Calculated properties

GGA-PBEsol run on NbCo2Ag (Fm-3m) finished: 589 nm reflectivity = 56.01 %, real part of the complex refractive index at 589 nm = 3.862, real part of the complex refractive index at 193 nm = 1.018
LAK run on Ba2CuCd4Al3 (P-4m2) finished: DOS within ~0.2 eV of EF = 0.409 states/eV per atom
GGA-PBEsol run on V2AgO6 (P-1), at 4 GPa finished: longest O–neighbour distance in the first coordination sphere = 2.034 Å, volumetric change = -17.13 %
HSE06 hybrid DFT run on TiNiSi3 (Cmmm) finished: E_form = -0.44 eV per atom
r2SCAN meta-GGA run on YAgSSe (P21) finished: mh* (harmonic average over directions) = 0.563 m_0
GGA-PBEsol run on PtS (P42/mmc), (001) in-plane biaxial strain of +1.5% (remark: doubtful) finished: mh* (harmonic average over directions) = 0.367 m_0
GGA-PBEsol run on V2CoPd9 (P4/mmm) finished: density ρ = 11.08 g/cm3, average nearest-neighbour interatomic distance = 2.669 Å, lattice constant a = 3.816 Å, lattice constant c = 11.51 Å, average distance from the V site to its 12 nearest neighbors = 2.698 Å
r2SCAN+rVV10 run on TlCuSe (P4/nmm) finished: G_Hill = 8.21 GPa, Hill Young's modulus EH = 22.89 GPa, elastic stiffness coefficient c11 = 57.65 GPa, elastic stiffness coefficient c12 = 20.95 GPa, elastic stiffness coefficient c13 = 32.17 GPa, elastic stiffness coefficient c33 = 39.56 GPa
r2SCAN meta-GGA run on WAu4 (I4/m), +2% uniaxial strain along [100] finished: atomic volume = 17.1 Å3/atom
GGA-PBEsol run on Ti4WCu3 (P4/mmm), (100) in-plane biaxial strain of -3% finished: DOS within ~0.2 eV of EF = 1.136 states/eV per atom, spin polarization near the Fermi level = 1.39 %, largest local magnetic moment (spin contribution) = 0.426 μB, E_strained − E_unstrained = 12.44 meV atom⁻¹, mean in-plane stress (negative in compression) = -3.755 GPa
GGA-PBEsol run on LaSm3N4 (Pm-3m), ε = -3.6% along [110], all other strain components zero finished: spin polarization near the Fermi level = 97.96 %, largest local magnetic moment (spin contribution) = 5.054 μB, E_strained − E_unstrained = 16.05 meV atom⁻¹, uniaxial tensile stress (negative in compression) = -9.105 GPa
SevenNet-l3i5 (machine-learned potential) run on Mg3P2 (C2/m) (remark: without LO-TO splitting) finished: ω_max(Γ) = 373 1/cm
N12 run on Rb3CoH6 (Fm-3m) finished: ν_VRH = 0.248, isotropic aggregate VP = 3.405 km s⁻¹, isotropic aggregate VS = 1.970 km s⁻¹, Debye temperature from elastic constants = 262.2 K
AFQMC run on cubic perovskite PbZrO3 finished: bulk modulus B0 = 169 GPa [observed: PbZrO3 (orthorhombic (I), Pbam): bulk modulus = 154 GPa (Birch-Murnaghan fit with K' fixed at 4, high-pressure X-ray diffraction)]
r2SCAN meta-GGA run on InMgSb (R3m), (0001) in-plane biaxial strain of -2.4% finished: DOS within ~0.2 eV of EF = 0.307 states/eV per atom, E_strained − E_unstrained = 6.331 meV atom⁻¹, mean in-plane stress (negative in compression) = -1.557 GPa
PBEsol+SOC run on PdNi5 (P-62m) finished: net spin moment = 0.59 μB per atom
r2SCAN+rVV10 run on HfTi2Cr2N5 (R3m) finished: computed VBM–CBM gap = 0.00 eV
MACE-MPA-0 (machine-learned potential) run on Ni4InSn2Sb (I4/mmm) finished: atomic volume = 18.4 Å3/atom
r2SCAN meta-GGA run on ordered In0.25Ga0.75Sb0.75As0.25 (R3m), -1% uniaxial deformation along [11-20] finished: average lateral strain = 0.232 %
HSE06 hybrid DFT run on KYbBr3 (Pm-3m), +0.75% biaxial strain in the (111) plane finished: atomic volume = 36.1 Å3/atom
r2SCAN meta-GGA run on SrRuO3 (Pnma), +2.25% shear strain between [100] and [010] finished: average nearest-neighbour interatomic distance = 2.084 Å, shortest O–X distance (X in the first shell) = 1.979 Å, longest O–neighbour distance in the first coordination sphere = 1.992 Å
GGA-PBEsol run on Sc3IrRhGe (I4/mmm) finished: E_form = -0.90 eV per atom
BLYP+D3(BJ) run on Cs4CdAs2 (R-3m) finished: elastic stiffness coefficient c13 = 8.33 GPa, elastic stiffness coefficient c33 = 30.75 GPa, elastic stiffness coefficient c44 = 3.80 GPa, ν_VRH = 0.333, isotropic aggregate VP = 2.355 km s⁻¹, isotropic aggregate VS = 1.177 km s⁻¹
GGA-PBEsol run on CaGe2S3 (P-3m1) finished: electron effective mass m* = 0.24 m_0